Calculated properties

Crystal; Case; Method; Remark; Result
thermal (plasma-free) ALD of Rh on Rh(111), RhH(CO)₄ + N₂H₄ chemistry; doses: 10 Pa for 2 s then 100 Pa for 10 s, with 5 s purges; a mean-field microkinetic model on r2SCAN+rVV10//rev-vdW-DF2 (worse than guessing on published processes); "this model missed its lab check; the model has no sink for the precursor's carbon, so any that stays limits growth; the slab's lower magnetic state isn't used; unlimited, CVD-like growth from an endless supply of gas"; "net Rh growth per cycle (100 °C) 1.6 atoms/nm²; net Rh growth per cycle (200 °C) 640 atoms/nm²; net Rh growth per cycle (300 °C) 73000 atoms/nm²; net Rh growth per cycle (400 °C) 140000 atoms/nm²"
thermal ALD of RhSi on Si-terminated MnP-type RhSi(011) (axes b < a < c) from RhCl3, then SiH3Cl; doses: 10 Pa for 2 s then 100 Pa for 10 s, with 5 s purges; a mean-field microkinetic model on rev-vdW-DF2 (worse than guessing on published processes); "this model missed its lab check; growth from the precursor alone may be false; some by-products' volatility is assumed; saturation is unsure, as dense layers rebuild the surface; by-products leave only because the model's crowding weakens their binding; unlimited, CVD-like growth from an endless supply of gas; the amount may depend on the film's assumed reach; growth may be false, as a reactant would probably just condense"; "net Rh growth per cycle (200 °C) 24 atoms/nm²; net Si growth per cycle (200 °C) 31 atoms/nm²"